{"formula": "orthorhombic CeOs2B2(010)", "sg": "Fddd, #70", "case": "outermost layer B, subsurface CeOs2", "xc": "r2SCAN", "half the trace of the surface stress tensor (tensile positive) [N/m]": 2.9}
{"formula": "orthorhombic Sr2Pd(100)", "sg": "Pnma, #62", "case": "outermost layer Sr, subsurface Sr", "xc": "r2SCAN", "half the trace of the surface stress tensor (tensile positive) [N/m]": 1.0}
{"formula": "monoclinic Nb2VSe4(20-1)", "sg": "C2/m, #12", "case": "outermost layer Se, subsurface Se and Nb", "xc": "r2SCAN", "half the trace of the surface stress tensor (tensile positive) [N/m]": 1.0}
{"formula": "monoclinic Sr2La2Cr3MoO12(001)", "sg": "C2/m, #12", "case": "outermost layer a half layer of Cr, subsurface O", "xc": "r2SCAN+U", "half the trace of the surface stress tensor (tensile positive) [N/m]": -0.6}
{"formula": "hexagonal KZnAs(11-20)", "sg": "P6_3/mmc, #194", "case": "outermost layer KZnAs, subsurface KZnAs", "xc": "r2SCAN+rVV10", "half the trace of the surface stress tensor (tensile positive) [N/m]": 0.0}
{"formula": "trigonal BiTiTaO6(10-10)", "sg": "P-31c, #163", "case": "outermost layer a half layer of Bi2O4, subsurface TiTa", "xc": "r2SCAN", "half the trace of the surface stress tensor (tensile positive) [N/m]": -0.4}
{"formula": "tetragonal YAgBi2(101)", "sg": "P4/nmm, #129", "case": "outermost layer Bi, subsurface AgBi", "xc": "r2SCAN+rVV10", "half the trace of the surface stress tensor (tensile positive) [N/m]": 1.5}
{"formula": "K4P2S6·4H2O", "sg": "P21/c", "case": "(011) surface, ending in H over O", "xc": "r2SCAN", "half the trace of the surface stress tensor (tensile positive) [N/m]": 0.2}
{"formula": "rhombohedral GeSb2Se4(10-110)", "sg": "R-3m, #166", "case": "outermost layer Se, subsurface Sb", "xc": "r2SCAN+rVV10", "half the trace of the surface stress tensor (tensile positive) [N/m]": 0.0}
{"formula": "CeYb3S6", "sg": "P21/m", "case": "(100) surface, ending in S over Yb", "xc": "r2SCAN+rVV10", "half the trace of the surface stress tensor (tensile positive) [N/m]": 0.7}
{"formula": "tetragonal TbNi2B2C(101)", "sg": "I4/mmm, #139", "case": "outermost layer a half layer of Tb, subsurface Ni", "xc": "r2SCAN", "half the trace of the surface stress tensor (tensile positive) [N/m]": 0.9}
{"formula": "orthorhombic Y3Zn4Ga4(121)", "sg": "Immm, #71", "case": "outermost layer Zn, subsurface Ga", "xc": "r2SCAN", "half the trace of the surface stress tensor (tensile positive) [N/m]": 1.1}
{"formula": "monoclinic CaGa4(110)", "sg": "C2/m, #12", "case": "outermost layer a half layer of Ca, subsurface Ga", "xc": "r2SCAN", "half the trace of the surface stress tensor (tensile positive) [N/m]": 0.5}
{"formula": "trigonal CaZn2Sb2(10-12)", "sg": "P-3m1, #164", "case": "outermost layer Sb, subsurface Zn", "xc": "r2SCAN+rVV10", "half the trace of the surface stress tensor (tensile positive) [N/m]": 0.2}
{"formula": "LaNiSb", "sg": "P63/mmc", "case": "(10-12) surface, ending in NiSb over 2 La", "xc": "r2SCAN", "half the trace of the surface stress tensor (tensile positive) [N/m]": 1.4}
{"formula": "hexagonal Mg2MoB6(10-10)", "sg": "P6/mmm, #191", "case": "outermost layer MgB2, subsurface MoB2", "xc": "r2SCAN", "half the trace of the surface stress tensor (tensile positive) [N/m]": 0.7}
{"formula": "D019 Co3Pt(10-11)", "case": "outermost layer 2 Co, subsurface CoPt", "xc": "r2SCAN", "half the trace of the surface stress tensor (tensile positive) [N/m]": 1.9}
{"formula": "orthorhombic Mn2SnS4(110)", "sg": "Cmmm, #65", "case": "outermost layer a half layer of Mn, subsurface 2 S", "xc": "r2SCAN", "half the trace of the surface stress tensor (tensile positive) [N/m]": -0.5}
{"formula": "CrB-type TaB(001)", "case": "outermost layer TaB, subsurface TaB", "xc": "r2SCAN", "half the trace of the surface stress tensor (tensile positive) [N/m]": 2.8}
{"formula": "monoclinic LaCuTeS(010)", "sg": "P2_1/c, #14", "case": "outermost layer La, subsurface Te", "xc": "r2SCAN", "half the trace of the surface stress tensor (tensile positive) [N/m]": -0.6}
{"formula": "Zr2InN", "sg": "P63/mmc", "case": "(10-11) surface, ending in half a plane of N over In", "xc": "r2SCAN", "half the trace of the surface stress tensor (tensile positive) [N/m]": 0.8}
{"formula": "monoclinic HgWO4(001)", "sg": "C2/c, #15", "case": "outermost layer a half layer of Hg, subsurface 2 O", "xc": "r2SCAN", "half the trace of the surface stress tensor (tensile positive) [N/m]": 0.3}
{"formula": "hexagonal La5Ge3(10-11)", "sg": "P6_3/mcm, #193", "case": "outermost layer La, subsurface Ge", "xc": "r2SCAN", "half the trace of the surface stress tensor (tensile positive) [N/m]": 1.0}
{"formula": "Y5Ge3", "sg": "P63/mcm", "case": "(10-11) surface, ending in half a plane of Y over Ge", "xc": "r2SCAN", "half the trace of the surface stress tensor (tensile positive) [N/m]": 1.1}
{"formula": "orthorhombic CePtZn(001)", "sg": "Pnma, #62", "case": "outermost layer Ce, subsurface Pt", "xc": "r2SCAN", "half the trace of the surface stress tensor (tensile positive) [N/m]": 1.2}
{"formula": "hexagonal Zr6CuBi2(10-10)", "sg": "P-62m, #189", "case": "outermost layer Zr, subsurface Bi", "xc": "r2SCAN", "half the trace of the surface stress tensor (tensile positive) [N/m]": 0.4}
{"formula": "tetragonal Mn2Au(001)", "sg": "I4/mmm, #139", "case": "outermost layer a half layer of Au, subsurface Mn", "xc": "r2SCAN", "half the trace of the surface stress tensor (tensile positive) [N/m]": 0.9}
{"formula": "MgCo2B2", "sg": "I4/mmm", "case": "(001) surface, ending in half a plane of Mg over B", "xc": "r2SCAN", "half the trace of the surface stress tensor (tensile positive) [N/m]": -2.2}
{"formula": "orthorhombic Zr4NiN2(130)", "sg": "Cmcm, #63", "case": "outermost layer Ni, subsurface Zr", "xc": "r2SCAN", "half the trace of the surface stress tensor (tensile positive) [N/m]": 2.9}
{"formula": "Y3Mg3PtZn2", "sg": "P-62m", "case": "(10-10) surface, ending in Y over Zn", "xc": "r2SCAN", "half the trace of the surface stress tensor (tensile positive) [N/m]": 0.1}
{"formula": "orthorhombic Y2Ir3Si5(010)", "sg": "Ibam, #72", "case": "outermost layer Si, subsurface Ir", "xc": "r2SCAN", "half the trace of the surface stress tensor (tensile positive) [N/m]": 1.3}
{"formula": "monoclinic Sr2Pt2In(110)", "sg": "C2/c, #15", "case": "outermost layer a half layer of Sr, subsurface Pt", "xc": "r2SCAN", "half the trace of the surface stress tensor (tensile positive) [N/m]": 0.9}